First-principles data

r²SCAN gives CaScMgIn [F-43m, cubic] a bulk elastic modulus of 47 GPa.

r²SCAN gives SrCuMn2Se4 [Cmcm] a bulk elastic modulus of 59 GPa.